Calculated properties

ZnMnF6 (R-3) was studied in r2SCAN+U, where its minimum manganese–fluorine bond distance d_min equals 1.81 Å and its minimum zinc–fluorine bond distance d_min equals 2.01 Å.
Y₂AlF₉ (#164) was studied in DFT-r2SCAN, where its minimum aluminum–fluorine bond distance d_min equals 1.81 Å and its minimum yttrium–fluorine bond distance d_min equals 2.15 Å.
Within DFT-r2SCAN, Ti8Se3 (C2/m) is found to have a minimum titanium–selenium bond distance d_min of 2.54 Å.
LuInO3 (Pnma) was studied in DFT-r2SCAN, where its minimum indium–oxygen bond distance d_min equals 2.12 Å and its minimum lutetium–oxygen bond distance d_min equals 2.17 Å.